Calculations on the substitutional-interstitial Mn-N pair (Mn on the Mo site) in molybdenum (Mo) (space group Im$\bar{3}$m) (108-site supercell) with r2SCAN (remark: not checked against measurements; the functionals find different magnetic states; this functional magnetizes the host in some of these cells, perhaps spuriously; the interaction reaches far, so further shells and periodic images may matter) yield a binding energy (most stable structure identified, positive for attraction and negative for repulsion) of 0.776 eV. Calculations on the substitutional-interstitial Ti-O pair (Ti on the Al site) in ruthenium aluminide (RuAl) (space group Pm$\bar{3}$m) (CsCl type structure, 108-site supercell) with RPBE on rescaled r²SCAN geometries (remark: not checked against measurements) yield a binding energy (most stable structure identified, positive for attraction and negative for repulsion) of 0.270 eV. Calculations on the fluorine-oxygen complex with each atom occupying its own iridium vacancy in an off-centre position in iridium (Ir) (space group Fm$\bar{3}$m) (108-site supercell, 2.28 Å apart, on lattice sites 2.72 Å apart, sharing no host neighbours, F beside 2 Ir, O beside 3 Ir) with r2SCAN (remark: this method missed its lab check on indium's pairs in Cu and Ag; may include binding to the vacancies beside the guests; the interaction reaches far, so further shells and periodic images may matter) yield an E$_b$ (positive if bound) of 1.489 eV. Calculations on the substitutional-interstitial W-O pair (W on the Ru site) in ruthenium (Ru) (space group P6$_3$/mmc) (96-site supercell, 1.92 Å apart, sharing no host neighbours, O beside 3 Ru) with RPBE on rescaled r²SCAN geometries (remark: not checked against measurements; the interaction reaches far, so further shells and periodic images may matter) yield an E$_b$ (positive if bound) of 0.357 eV. With RPBE on r²SCAN+rVV10 geometries, we obtain for one Cr atom on free-standing monolayer 1H-MoS$_2$ with one S vacancy in the top face, under 4% biaxial tensile strain (remark: the same calculation in r2SCAN+rVV10 missed its lab check) a binding strength at the deepest site, measured from the isolated atom (positive if bound) of 2.57 eV and an energy at the most stable site relative to an adatom on the pristine sheet of -1.39 eV. With rev-vdW-DF2 on r²SCAN+rVV10 geometries, we obtain for lone strontium adatom on suspended monolayer 1H-MoTe$_2$ with one oxygen dopant replacing an Te atom of the upper face (remark: the same calculation in r2SCAN+rVV10 missed its lab check) a binding strength at the deepest site, measured from the isolated atom (positive if bound) of 2.39 eV, an energy at the penetration transition state, referenced to the free atom of 1.14 eV, an energy at the most stable site relative to an adatom on the pristine sheet of -1.46 eV and a saddle-point energy for permeation through the sheet, relative to an adatom on the pristine sheet of 2.07 eV. Calculations on one H atom on free-standing monolayer h-BN with a four-atom hole (one N and its three neighbours) with r²SCAN+rVV10 (remark: barely checked against measurements) yield a BE at the most stable site (vs. gas-phase atom, positive if bound) of 4.72 eV, a deepest-site binding energy relative to ½ H$_2$ (negative if favourable) of -2.39 eV and an energy relative to an adatom on the pristine sheet, at its deepest site of -4.65 eV. Calculations on the substitutional-interstitial V-N pair (V on the Cu site) in copper (Cu) (space group Fm$\bar{3}$m) (108-site supercell, 1.76 Å apart, sharing 4 host neighbours, N beside 5 Cu) with r2SCAN (remark: not checked against measurements) yield an E$_b$ (positive if bound) of 1.420 eV. With rev-vdW-DF2 on r²SCAN+rVV10 geometries, we obtain for an isolated F atom on free-standing pristine single-layer 1H-MoS$_2$ (remark: barely checked against measurements) a BE at the most stable site (vs. gas-phase atom, positive if bound) of 1.73 eV and a deepest-site binding energy relative to ½ F$_2$ (negative if favourable) of -0.55 eV. Calculations on one Ga atom on an unsupported 1H-MoS$_2$ monolayer in which a single Mo is replaced with Re with RPBE on r²SCAN+rVV10 geometries (remark: the same calculation in r2SCAN+rVV10 missed its lab check) yield a binding strength at the deepest site, measured from the isolated atom (positive if bound) of 1.10 eV, an energy at the penetration transition state, referenced to the free atom of 3.34 eV, an energy at the most stable site relative to an adatom on the pristine sheet of -0.35 eV and a saddle-point energy for permeation through the sheet, relative to an adatom on the pristine sheet of 4.10 eV. With RPBE on r²SCAN+rVV10 geometries, we obtain for single Cd atom on free-standing ML 1T-PtS$_2$ with a top-bottom S vacancy pair at the shortest possible separation (remark: the same calculation in r2SCAN+rVV10 missed its lab check; the empty opening is metastable) a binding strength at the deepest site, measured from the isolated atom (positive if bound) of 0.24 eV, an energy at the penetration transition state, referenced to the free atom of 1.19 eV, an energy at the most stable site relative to an adatom on the pristine sheet of -0.62 eV and a saddle-point energy for permeation through the sheet, relative to an adatom on the pristine sheet of 0.81 eV. With RPBE-D3(0) on r²SCAN+rVV10 geometries, we obtain for one Se atom on free-standing monolayer h-BN with a six-atom hole (one ring) (remark: barely checked against measurements) a BE at the most stable site (vs. gas-phase atom, positive if bound) of 5.34 eV and an energy relative to an adatom on the pristine sheet, at its deepest site of -4.93 eV.